Formula	Case	Method	Remark	Log10 of the backward rate constant in s⁻¹ (300 °C, per site at unit coverages)	Log10 of the reaction probability per collision from the gas (300 °C, if the layer doesn't block it)
SiH₂I₂* → SiH₂I* + I* on Cl-precovered Ni/Si-terminated NiSi(111) (6.9 Cl/nm²)	1.16 nm² cell	harmonic transition-state theory on RPBE//rev-vdW-DF2	the barrier may be too low, as DFT didn't follow the whole path	0.6	-25.4